{"compound": "Mg2SiO4", "space_group": "Cmc21", "system": "-1.2% biaxial strain in the (001) plane", "method": "DFT-r2SCAN", "maximum first-shell Mg–neighbour separation r_max [Å]": 2.115, "out-of-plane strain ε⊥ for the (001) orientation [%]": 0.680}
{"compound": "Mg1 Mn1 Pt2", "space_group": "Pmmm, No. 47", "system": "uniaxial strain ∥ [110]: +0.75%", "method": "DFT-r2SCAN", "maximum first-shell Mg–neighbour separation r_max [Å]": 2.959, "mean strain normal to the load axis [%]": -0.253}